Relaxed structures from a DFT study of PH3 adsorbed on diamond(111), with one H on each top C atom

They can include metastable forms and reference structures, such as a clean host or a free molecule. Learned potentials proposed many of the starting structures, and made any amorphous part.

A slab (C96H35P), relaxed in r2SCAN+rVV10 with the first 48 atoms held:
132
Lattice="10.0616 0 0 -5.0308 8.7136 0 0 0 24" pbc="T T F"
H 1.258 0.726 5
H 3.773 0.726 5
H 6.288 0.726 5
H 8.804 0.726 5
H 0 2.905 5
H 2.515 2.905 5
H 5.031 2.905 5
H 7.546 2.905 5
H -1.258 5.083 5
H 1.258 5.083 5
H 3.773 5.083 5
H 6.288 5.083 5
H -2.515 7.261 5
H 0 7.261 5
H 2.515 7.261 5
H 5.031 7.261 5
C 1.258 0.726 6.101
C 3.773 0.726 6.101
C 6.288 0.726 6.101
C 8.804 0.726 6.101
C 0 2.905 6.101
C 2.515 2.905 6.101
C 5.031 2.905 6.101
C 7.546 2.905 6.101
C -1.258 5.083 6.101
C 1.258 5.083 6.101
C 3.773 5.083 6.101
C 6.288 5.083 6.101
C -2.515 7.261 6.101
C 0 7.261 6.101
C 2.515 7.261 6.101
C 5.031 7.261 6.101
C 0 0 6.615
C 2.515 0 6.615
C 5.031 0 6.615
C 7.546 0 6.615
C -1.258 2.178 6.615
C 1.258 2.178 6.615
C 3.773 2.178 6.615
C 6.288 2.178 6.615
C -2.515 4.357 6.615
C 0 4.357 6.615
C 2.515 4.357 6.615
C 5.031 4.357 6.615
C -3.773 6.535 6.615
C -1.258 6.535 6.615
C 1.258 6.535 6.615
C 3.773 6.535 6.615
C 0 0 8.155
C 2.515 0 8.155
C 5.031 0 8.155
C 7.546 0 8.155
C -1.258 2.178 8.155
C 1.258 2.178 8.155
C 3.773 2.178 8.155
C 6.288 2.178 8.155
C -2.515 4.357 8.156
C 0 4.357 8.155
C 2.515 4.357 8.155
C 5.031 4.357 8.155
C -3.773 6.535 8.156
C -1.258 6.535 8.156
C 1.258 6.535 8.155
C 3.773 6.535 8.155
C 0 1.452 8.668
C 2.515 1.452 8.667
C 5.031 1.452 8.668
C 7.546 1.452 8.668
C -1.258 3.631 8.668
C 1.257 3.631 8.667
C 3.773 3.631 8.667
C 6.288 3.631 8.668
C -2.515 5.809 8.668
C 0 5.809 8.668
C 2.515 5.809 8.668
C 5.031 5.809 8.668
C -3.773 7.987 8.668
C -1.258 7.987 8.668
C 1.258 7.987 8.668
C 3.773 7.987 8.668
C 0 1.452 10.215
C 2.515 1.452 10.214
C 5.03 1.452 10.215
C 7.546 1.452 10.216
C -1.258 3.631 10.215
C 1.258 3.631 10.214
C 3.773 3.631 10.214
C 6.288 3.631 10.216
C -2.515 5.809 10.216
C 0 5.809 10.215
C 2.515 5.809 10.215
C 5.031 5.809 10.215
C -3.773 7.988 10.216
C -1.258 7.988 10.216
C 1.258 7.987 10.216
C 3.773 7.987 10.216
C 1.258 0.726 10.703
C 3.773 0.726 10.703
C 6.288 0.726 10.703
C 8.804 0.726 10.703
C 0 2.904 10.702
C 2.515 2.904 10.698
C 5.03 2.904 10.702
C 7.546 2.904 10.703
C -1.258 5.083 10.703
C 1.258 5.083 10.702
C 3.773 5.083 10.702
C 6.288 5.083 10.703
C -2.515 7.261 10.703
C 0 7.261 10.703
C 2.515 7.261 10.703
C 5.031 7.261 10.703
H 1.26 0.728 11.807
H 3.771 0.728 11.807
H 6.288 0.726 11.807
H 8.805 0.726 11.807
H 0.001 2.903 11.806
H 2.516 2.901 11.801
H 5.029 2.904 11.807
H 7.546 2.904 11.807
H -1.257 5.083 11.807
H 1.259 5.083 11.806
H 3.772 5.083 11.806
H 6.288 5.083 11.807
H -2.515 7.262 11.807
H 0 7.261 11.807
H 2.515 7.261 11.807
H 5.031 7.262 11.807
H 1.318 3.639 14.118
H 3.37 3.78 14.165
P 2.393 2.842 14.592
H 2.326 3.392 15.9

A slab (C96H35P), relaxed in r2SCAN+rVV10 with the first 48 atoms held:
132
Lattice="10.0616 0 0 -5.0308 8.7136 0 0 0 24" pbc="T T F"
H 1.258 0.726 5
H 3.773 0.726 5
H 6.288 0.726 5
H 8.804 0.726 5
H 0 2.905 5
H 2.515 2.905 5
H 5.031 2.905 5
H 7.546 2.905 5
H -1.258 5.083 5
H 1.258 5.083 5
H 3.773 5.083 5
H 6.288 5.083 5
H -2.515 7.261 5
H 0 7.261 5
H 2.515 7.261 5
H 5.031 7.261 5
C 1.258 0.726 6.101
C 3.773 0.726 6.101
C 6.288 0.726 6.101
C 8.804 0.726 6.101
C 0 2.905 6.101
C 2.515 2.905 6.101
C 5.031 2.905 6.101
C 7.546 2.905 6.101
C -1.258 5.083 6.101
C 1.258 5.083 6.101
C 3.773 5.083 6.101
C 6.288 5.083 6.101
C -2.515 7.261 6.101
C 0 7.261 6.101
C 2.515 7.261 6.101
C 5.031 7.261 6.101
C 0 0 6.615
C 2.515 0 6.615
C 5.031 0 6.615
C 7.546 0 6.615
C -1.258 2.178 6.615
C 1.258 2.178 6.615
C 3.773 2.178 6.615
C 6.288 2.178 6.615
C -2.515 4.357 6.615
C 0 4.357 6.615
C 2.515 4.357 6.615
C 5.031 4.357 6.615
C -3.773 6.535 6.615
C -1.258 6.535 6.615
C 1.258 6.535 6.615
C 3.773 6.535 6.615
C 0 0 8.155
C 2.515 0 8.155
C 5.031 0 8.155
C 7.546 0 8.155
C -1.258 2.178 8.155
C 1.258 2.178 8.155
C 3.773 2.178 8.155
C 6.288 2.178 8.155
C -2.515 4.357 8.155
C 0 4.357 8.155
C 2.515 4.357 8.155
C 5.031 4.357 8.155
C -3.773 6.535 8.155
C -1.258 6.535 8.155
C 1.258 6.535 8.155
C 3.773 6.535 8.155
C 0 1.452 8.668
C 2.515 1.452 8.668
C 5.031 1.452 8.667
C 7.546 1.452 8.667
C -1.258 3.631 8.668
C 1.258 3.631 8.668
C 3.773 3.631 8.668
C 6.288 3.631 8.668
C -2.516 5.809 8.668
C 0 5.809 8.668
C 2.515 5.809 8.668
C 5.031 5.809 8.668
C -3.773 7.987 8.668
C -1.258 7.987 8.668
C 1.258 7.987 8.667
C 3.773 7.987 8.668
C 0 1.452 10.216
C 2.515 1.452 10.216
C 5.031 1.452 10.214
C 7.547 1.452 10.214
C -1.258 3.63 10.216
C 1.257 3.631 10.216
C 3.773 3.631 10.215
C 6.289 3.631 10.215
C -2.516 5.809 10.216
C 0 5.809 10.215
C 2.515 5.809 10.216
C 5.031 5.809 10.216
C -3.773 7.987 10.216
C -1.258 7.987 10.215
C 1.258 7.987 10.214
C 3.773 7.988 10.215
C 1.257 0.726 10.703
C 3.773 0.726 10.702
C 6.289 0.726 10.698
C 8.803 0.726 10.703
C 0 2.904 10.703
C 2.515 2.904 10.703
C 5.031 2.904 10.702
C 7.546 2.904 10.702
C -1.258 5.083 10.703
C 1.258 5.083 10.702
C 3.773 5.083 10.702
C 6.288 5.083 10.702
C -2.516 7.261 10.703
C 0 7.261 10.701
C 2.515 7.261 10.702
C 5.03 7.261 10.703
H 1.257 0.726 11.807
H 3.774 0.725 11.807
H 6.291 0.727 11.802
H 8.801 0.726 11.807
H -0.001 2.904 11.807
H 2.515 2.904 11.807
H 5.031 2.904 11.806
H 7.546 2.902 11.807
H -1.258 5.083 11.807
H 1.257 5.083 11.807
H 3.773 5.083 11.807
H 6.289 5.083 11.807
H -2.515 7.262 11.807
H 0 7.261 11.806
H 2.516 7.263 11.807
H 5.03 7.262 11.807
H 0.791 8.134 14.14
H 5.464 1.444 14.202
P 6.512 0.573 14.598
H 6.008 0.443 15.92

A slab (C96H35P), relaxed in r2SCAN+rVV10 with the first 48 atoms held:
132
Lattice="10.0616 0 0 -5.0308 8.7136 0 0 0 24" pbc="T T F"
H 1.258 0.726 5
H 3.773 0.726 5
H 6.288 0.726 5
H 8.804 0.726 5
H 0 2.905 5
H 2.515 2.905 5
H 5.031 2.905 5
H 7.546 2.905 5
H -1.258 5.083 5
H 1.258 5.083 5
H 3.773 5.083 5
H 6.288 5.083 5
H -2.515 7.261 5
H 0 7.261 5
H 2.515 7.261 5
H 5.031 7.261 5
C 1.258 0.726 6.101
C 3.773 0.726 6.101
C 6.288 0.726 6.101
C 8.804 0.726 6.101
C 0 2.905 6.101
C 2.515 2.905 6.101
C 5.031 2.905 6.101
C 7.546 2.905 6.101
C -1.258 5.083 6.101
C 1.258 5.083 6.101
C 3.773 5.083 6.101
C 6.288 5.083 6.101
C -2.515 7.261 6.101
C 0 7.261 6.101
C 2.515 7.261 6.101
C 5.031 7.261 6.101
C 0 0 6.615
C 2.515 0 6.615
C 5.031 0 6.615
C 7.546 0 6.615
C -1.258 2.178 6.615
C 1.258 2.178 6.615
C 3.773 2.178 6.615
C 6.288 2.178 6.615
C -2.515 4.357 6.615
C 0 4.357 6.615
C 2.515 4.357 6.615
C 5.031 4.357 6.615
C -3.773 6.535 6.615
C -1.258 6.535 6.615
C 1.258 6.535 6.615
C 3.773 6.535 6.615
C 0 0 8.155
C 2.515 0 8.155
C 5.031 0 8.155
C 7.546 0 8.155
C -1.258 2.178 8.155
C 1.258 2.178 8.155
C 3.773 2.178 8.155
C 6.288 2.178 8.155
C -2.515 4.357 8.155
C 0 4.357 8.156
C 2.515 4.357 8.155
C 5.031 4.357 8.155
C -3.773 6.535 8.156
C -1.258 6.535 8.155
C 1.258 6.535 8.155
C 3.773 6.535 8.155
C 0 1.452 8.668
C 2.515 1.452 8.668
C 5.031 1.452 8.667
C 7.546 1.452 8.667
C -1.258 3.631 8.668
C 1.258 3.631 8.668
C 3.773 3.631 8.668
C 6.288 3.631 8.668
C -2.516 5.809 8.668
C 0 5.809 8.668
C 2.515 5.809 8.668
C 5.031 5.809 8.668
C -3.773 7.987 8.668
C -1.258 7.987 8.668
C 1.258 7.987 8.667
C 3.773 7.987 8.668
C 0 1.452 10.216
C 2.515 1.452 10.215
C 5.031 1.452 10.214
C 7.546 1.452 10.214
C -1.258 3.631 10.216
C 1.258 3.631 10.216
C 3.773 3.631 10.215
C 6.288 3.631 10.215
C -2.516 5.809 10.216
C 0 5.809 10.216
C 2.515 5.809 10.216
C 5.031 5.809 10.216
C -3.773 7.987 10.216
C -1.258 7.987 10.215
C 1.258 7.987 10.214
C 3.773 7.987 10.215
C 1.258 0.726 10.703
C 3.773 0.726 10.702
C 6.289 0.726 10.698
C 8.803 0.726 10.703
C 0 2.904 10.703
C 2.515 2.904 10.703
C 5.031 2.904 10.702
C 7.546 2.904 10.702
C -1.258 5.083 10.703
C 1.258 5.083 10.703
C 3.773 5.083 10.703
C 6.288 5.083 10.703
C -2.515 7.261 10.703
C 0 7.261 10.702
C 2.515 7.261 10.703
C 5.03 7.261 10.703
H 1.257 0.726 11.807
H 3.773 0.727 11.806
H 6.292 0.724 11.802
H 8.801 0.725 11.807
H 0 2.904 11.807
H 2.516 2.904 11.807
H 5.03 2.904 11.806
H 7.546 2.903 11.807
H -1.258 5.083 11.807
H 1.258 5.083 11.807
H 3.773 5.083 11.807
H 6.288 5.082 11.807
H -2.515 7.262 11.807
H 0.002 7.262 11.806
H 2.514 7.264 11.807
H 5.03 7.262 11.807
H 4.989 0.173 14.156
H 5.956 1.987 14.157
P 6.239 0.671 14.607
H 5.751 0.931 15.916

A slab (C96H35P), relaxed in r2SCAN+rVV10 with the first 48 atoms held:
132
Lattice="10.0616 0 0 -5.0308 8.7136 0 0 0 24" pbc="T T F"
H 1.258 0.726 5
H 3.773 0.726 5
H 6.288 0.726 5
H 8.804 0.726 5
H 0 2.905 5
H 2.515 2.905 5
H 5.031 2.905 5
H 7.546 2.905 5
H -1.258 5.083 5
H 1.258 5.083 5
H 3.773 5.083 5
H 6.288 5.083 5
H -2.515 7.261 5
H 0 7.261 5
H 2.515 7.261 5
H 5.031 7.261 5
C 1.258 0.726 6.101
C 3.773 0.726 6.101
C 6.288 0.726 6.101
C 8.804 0.726 6.101
C 0 2.905 6.101
C 2.515 2.905 6.101
C 5.031 2.905 6.101
C 7.546 2.905 6.101
C -1.258 5.083 6.101
C 1.258 5.083 6.101
C 3.773 5.083 6.101
C 6.288 5.083 6.101
C -2.515 7.261 6.101
C 0 7.261 6.101
C 2.515 7.261 6.101
C 5.031 7.261 6.101
C 0 0 6.615
C 2.515 0 6.615
C 5.031 0 6.615
C 7.546 0 6.615
C -1.258 2.178 6.615
C 1.258 2.178 6.615
C 3.773 2.178 6.615
C 6.288 2.178 6.615
C -2.515 4.357 6.615
C 0 4.357 6.615
C 2.515 4.357 6.615
C 5.031 4.357 6.615
C -3.773 6.535 6.615
C -1.258 6.535 6.615
C 1.258 6.535 6.615
C 3.773 6.535 6.615
C 0 0 8.155
C 2.515 0 8.155
C 5.031 0 8.155
C 7.546 0 8.155
C -1.258 2.178 8.155
C 1.258 2.178 8.156
C 3.773 2.178 8.155
C 6.288 2.178 8.155
C -2.515 4.357 8.155
C 0 4.357 8.155
C 2.515 4.357 8.155
C 5.031 4.357 8.155
C -3.773 6.535 8.156
C -1.258 6.535 8.155
C 1.258 6.535 8.155
C 3.773 6.535 8.155
C 0 1.452 8.668
C 2.515 1.452 8.668
C 5.031 1.452 8.668
C 7.546 1.452 8.668
C -1.258 3.631 8.668
C 1.258 3.631 8.668
C 3.773 3.631 8.668
C 6.288 3.631 8.668
C -2.515 5.809 8.668
C 0 5.809 8.668
C 2.515 5.809 8.668
C 5.031 5.809 8.668
C -3.773 7.987 8.668
C -1.258 7.987 8.668
C 1.258 7.987 8.668
C 3.773 7.987 8.668
C 0 1.452 10.216
C 2.515 1.452 10.216
C 5.031 1.452 10.215
C 7.546 1.452 10.215
C -1.258 3.631 10.216
C 1.258 3.631 10.216
C 3.773 3.631 10.215
C 6.288 3.631 10.215
C -2.515 5.809 10.216
C 0 5.809 10.215
C 2.515 5.809 10.215
C 5.031 5.809 10.216
C -3.773 7.987 10.216
C -1.258 7.987 10.215
C 1.258 7.987 10.214
C 3.773 7.987 10.215
C 1.258 0.726 10.703
C 3.773 0.726 10.702
C 6.288 0.726 10.702
C 8.804 0.726 10.702
C 0 2.905 10.703
C 2.515 2.905 10.703
C 5.031 2.904 10.702
C 7.546 2.904 10.702
C -1.258 5.083 10.702
C 1.258 5.083 10.702
C 3.773 5.083 10.702
C 6.289 5.083 10.703
C -2.515 7.261 10.703
C 0 7.261 10.702
C 2.515 7.261 10.702
C 5.031 7.261 10.702
H 1.258 0.726 11.807
H 3.774 0.726 11.807
H 6.288 0.725 11.805
H 8.803 0.726 11.807
H 0 2.905 11.807
H 2.515 2.905 11.807
H 5.031 2.904 11.807
H 7.546 2.904 11.807
H -1.257 5.083 11.807
H 1.258 5.084 11.807
H 3.772 5.083 11.807
H 6.288 5.083 11.807
H -2.515 7.261 11.807
H 0.001 7.262 11.805
H 2.515 7.262 11.805
H 5.03 7.261 11.807
H 1.297 6.817 14.155
H 0.23 8.571 14.151
H 2.282 8.618 14.154
P 1.269 8.003 14.936
